According to r2SCAN on HSE06 geometries, Ta on Al's site in alpha-Al2O3 [R-3c] (charge 0, spin 1, about C3 symmetry, nucleus: O with 4 Al at 1.86 to 2.00 Å, 3.22 Å from the atom with the most spin, mean of 3 alike) has a nuclear quadrupole coupling constant of ¹⁷O of 2.20 MHz and a N↑ − N↓ in the atom's Voronoi cell of 0.011 electrons. According to PBEsol ΔSCF on r2SCAN+rVV10 geometries, a Si atom (in SiH; bonded to H, and to 4 Ta of the surface) of reacted SiH2Cl2 (split into SiH (on Ta), H (on Ta) and 2 × Cl (on Ta)) on bare Ta(110) (coverage 0.81 per nm²) (remark: not checked against measurements; other products may be lower) has an E_B(Si 2p3/2) + Φ(adsorbate-free surface) − E_B(Si 2p3/2, Si bonded to 2 H and 2 Cl in SiH2Cl2 gas) of -5.46 eV. According to r2SCAN, a Zn atom (bonded to 5 O; to 4 O without the defect; 2.74 Å from the defect) at interstitial H (charge -1; as a hydroxyl; nearest metals Zn at 2.5 Å, Zn at 2.6 Å, Zn at 2.7 Å, Zn at 2.8 Å and Zn at 2.9 Å) in amorphous GaZnO_x (Ga/Zn = 1/5) (remark: such values missed their lab check; a learned potential made the glass; metals trap two of the electrons, and in HSE06 such forms are almost never as stable as charge +1; includes a lasting rearrangement of the glass) has a C_Q (e²qQ/h) of ⁶⁷Zn of 21.7 MHz and an electric field gradient asymmetry parameter of 0.78. At the r2SCAN+rVV10 level, a free-standing (110)-cut membrane of rutile-structured GeO2 (P42/mnm) comprising 4 cationic layers (2×1 cell, with 1 × (3 O replaced by 2 N) on each face per 36 Å² cell) (remark: not checked against measurements) shows a relative change in interlayer spacing from the bulk value for cation layers 1 and 2 (layer 1 at the surface, mean of the two faces) of -0.1 % and a relative change in interlayer spacing from the bulk value for cation layers 2 and 3 (layer 1 at the surface, mean of the two faces) of 0.1 %. According to rev-vdW-DF2, the elementary step WOCl4* → WCl4* + O* on the Si termination of tetragonal WSi2(112) at 5.6 nm⁻² I precoverage (1.24 nm² cell) (remark: this method missed its lab check on clean surfaces' barriers; the surface itself rearranges; the layer rearranges into a higher form than its reference, and a lower one may exist; the layer has a lower arrangement that the search missed; the barrier may be too high, as the path starts above the reactants' lowest state; may include a further rebuilding of the surface) has an activation energy (E_a) relative to the adsorbed reactant state of 1.31 eV. According to r2SCAN+rVV10, a gain peak (mostly the C-H stretch of CH3 bonded to N; the 3rd highest in wavenumber of 4 such) in the infrared difference spectrum (after less before, reacting groups only, field normal to the surface, 20 cm-1 line width) of the step Ta(NMe2)5 → Ta(NMe2)4* + NMe2* on clean Ru(0001) surface (1.0 nm² cell) (remark: such values missed their lab check in r2SCAN+rVV10; the product may have lower forms) has a harmonic vibrational frequency of 2979 1/cm. At the PBE0-D3(BJ)//ωB97X-D3(BJ) level, the gas-phase oxidative addition WCp2 + GeH4 → WH(GeH3)Cp2 (remark: the same calculation in ωB97M-V missed its lab check on activation energies; strong spin-orbit coupling is left out) shows an activation enthalpy ΔH‡ at 298 K for the triplet pathway from isolated reactants of 35.8 kJ mol⁻¹. According to CCSD(T)//ωB97X-D3(BJ), the gas-phase protolysis WO2Cl2 + PH3 → WO2(PH2)Cl + HCl (remark: the same calculation in ωB97M-V missed its lab check on transition metals' reaction enthalpies) has a ΔH_r(T = 298 K) of 79.6 kJ mol⁻¹.